DFT results

CsMnBi in P4/nmm by DFT-r2SCAN => ⟨μ_spin(Mn)⟩ including induced moments 4.78 μB
Y12Ni6Ga in Im-3 by DFT-r2SCAN => ⟨μ_spin(Ni)⟩ including induced moments 0.29 μB
Mg2CoN2 in C2/m by DFT-r2SCAN => ⟨μ_spin(Co)⟩ including induced moments 2.23 μB
Ca3Ni2V3O12 in I-42d by DFT-r2SCAN => ⟨μ_spin(Ni)⟩ including induced moments 1.84 μB